Computed values

Within GGA-PBEsol, ordered Si0.5Ge2.5N4 (Pm, no. 6) (-1.5% biaxial strain in the (001) plane) is found to have a theoretical smallest direct gap of 2.625 eV.
Within GGA-PBEsol, chalcopyrite CuInSe2 (I-42d) (-0.75% biaxial strain in the (001) plane) is found to have an energy relative to the unstrained cell of 0.528 meV/atom and a mean in-plane stress, positive in tension of -0.478 GPa.
Within GGA-PBE, LiLaRu2O6 (P4/mmm, no. 123) (at 10 GPa) is found to have a volume of 11.5 Å³ per atom.
Within SevenNet-0 (machine-learned potential), Fe2PtNi (P3m1) is found to have a bulk modulus of 239 GPa.
Within PET-OMat-S (machine-learned potential), TiTa6 (R-3) is found to have an elastic constant C44 of 29.29 GPa.
Cu2ZnGeSe4 (I-4) (-4.5% biaxial strain in the (100) plane) was studied in LDA, where its mean in-plane stress, positive in tension equals -4.413 GPa.
Within PET-MAD-S 1.6 (machine-learned potential), TiNbGe2Si2 (C2, no. 5) (+0.5% uniaxial strain along [100]) is found to have a volume of 15.1 Å³ per atom.
Within LAK, ordered Al0.5In0.5CuO2 (P2/m, no. 10) (remark: doubtful: it includes the strain energy of another functional's geometry) is found to have a formation energy of -1.88 eV per atom.